Computed values

| compound | space group | case | theory | remark | result |
|---|---|---|---|---|---|
| Ru2IrNi2Al5 | No. 99 | - | rVV10 | - | density of states within about 0.2 eV of the Fermi level 0.423 states/eV per atom |
| Au3Sn2In | No. 187 | - | AM05 | doubtful: it relaxed to a cell whose proportions differ from the given one's by over 8% | density of states within about 0.2 eV of the Fermi level 0.339 states/eV per atom |
| Pd2Ag3 | No. 166 | - | AM05 | - | density of states within about 0.2 eV of the Fermi level 0.451 states/eV per atom |
| Li2Ga | Cmcm | -1% uniaxial strain along [010] | HSE | - | density of states within about 0.2 eV of the Fermi level 0.194 states/eV per atom; energy relative to the unstrained cell 0.221 meV/atom; uniaxial stress, positive in tension -0.494 GPa |
| L10 VPt | - | +1% (001) biaxial strain | HSE | - | density of states within about 0.2 eV of the Fermi level 0.431 states/eV per atom; mean Fermi velocity 6.824 10⁵ m/s; energy relative to the unstrained cell 4.494 meV/atom; mean in-plane stress, positive in tension 4.914 GPa |
| TaTiSi | Fmmm | - | r2SCAN+SOC | - | density of states within about 0.2 eV of the Fermi level 0.622 states/eV per atom |
| InSi | No. 63 | - | LAK | - | density of states within about 0.2 eV of the Fermi level 0.394 states/eV per atom |
| YCu4Ag | F-43m | - | HSE | - | density of states within about 0.2 eV of the Fermi level 0.478 states/eV per atom |